Computed values

| Crystal | Symmetry | Theory | Result |
|---|---|---|---|
| trigonal Ag8 In3 La1 | P3m1 | r²SCAN | plasma frequency 3.46 eV; rms Fermi velocity 5.89 ×10⁵ m/s; resistivity times mean free path 27.5 ×10⁻¹⁶ Ω m²; lowest plasma frequency 3.42 eV; highest plasma frequency 3.53 eV; resistivity times mean free path along best axis 27.3 ×10⁻¹⁶ Ω m² |
| monoclinic Ba1 Ca6 Mg2 | C2/m | r²SCAN | nearest neighbours (Ca–Mg) 3.42 Å; nearest neighbours (Ba–Mg) 3.87 Å |